{"compound": "Y8Si6BPO28", "space_group": "Cm", "system": "no spin", "method": "r²SCAN0", "atomic volume [Å³ per atom]": 12.6}